* bare NiAl(110), ordered monolayer of the phosphonic acid C12H27O3P (R-PO(OH)2 → RPO3H* + ½ H2, R = dodecyl), 4.33 molecules per nm², 1 per cell: rev-vdW-DF2 (remark: not checked against measurements) reaction energy per molecule (from the uncoated surface and the gas, negative if favourable) -3.28 eV, reaction energy per area (from the uncoated surface and the gas, negative if favourable) -14.2 eV/nm², work function of the uncoated surface 4.95 eV
* alpha-aluminum oxide, Ta at an interstitial site, N↑ − N↓ equivalent to 0 μB at q = +3 and 1 μB at q = +2, higher-lying local minimum at q = +2: r2SCAN + one-dimensional multiphonon theory with HSE06 coupling (remark: one charge is never the lowest (negative U); it has rearranged away from the named sites; from an extrapolated curve; other routes probably dominate; such values missed their lab check badly, and real capture can be far faster) direct multiphonon capture cross-section at 300 K (electron capture at charge +3) 1.3e-16 cm²